Calculated properties

* oxygen vacancy with incorporated nitrogen near the interface between amorphous Al₂O₃ and the amorphous InGaZnO₄ beneath it, distance from interface 2 into the amorphous Al₂O₃: 0.4 Å: TASK (remark: one site in one model; a metastable level in HSE06; the glass itself may hold the carrier; includes a wider rearrangement of the stack; the same calculation in HSE06 missed its lab check) (+3/+2) charge transition level above the a-InGaZnO₄ VBM 0.92 eV, (+2/+1) charge transition level above the a-InGaZnO₄ VBM 0.48 eV
* C_O point defect close to the interface of amorphous HfO₂ on amorphous InGaZnO₄, distance from interface 2 into the amorphous InGaZnO₄: 3.7 Å: TASK (remark: one site in one model; the glass itself may hold the carrier; includes a wider rearrangement of the stack; an unsure charge correction; the same calculation in HSE06 missed its lab check) (+6/+4) charge transition level above the a-InGaZnO₄ VBM 1.83 eV
* C substituting for O together with added H near the amorphous SiO₂/amorphous InGaZnO₄ interface (structural model 2), distance from interface 2 into the amorphous InGaZnO₄: 3.4 Å: r2SCAN (remark: one site in one model; one charge is only metastable; the glass itself may hold the carrier; the passivant doesn't stay bonded at the defect; includes a wider rearrangement of the stack; an unsure charge correction; its depth differs with its charge; the same calculation in HSE06 missed its lab check) (+7/+5) charge transition level above the a-InGaZnO₄ VBM 1.75 eV, (+5/+3) charge transition level above the a-InGaZnO₄ VBM 1.86 eV